{"compound": "additional titanium atom in the amorphous Si4O5N2 matrix", "system": "E_F at midgap", "method": "PBEsol on r2SCAN geometries", "remark": "not checked against measurements; a learned potential made the glass; no lower charge was tried", "minimum-energy charge state q [e]": 0.00}
{"compound": "alpha-quartz SiO2", "space_group": "P3221", "system": "N on O's site next to interstitial Li, charge +1, spin 1/2, about C1 symmetry, nucleus: Li with 3 O at 1.94 to 1.98 Å, 1 N at 2.00 Å and 2 Si at 2.58 Å, part of the defect, 2.0 Å from the atom with the most spin", "method": "r2SCAN on HSE06 geometries", "isotropic HFCC of ⁷Li [MHz]": -3.81, "dipolar HFCC A_dip of ⁷Li (A∥ = A_iso + 2A_dip) [MHz]": 2.54, "e²qQ/h for ⁷Li [MHz]": -0.10, "local spin population from Voronoi analysis [electrons]": 0.001}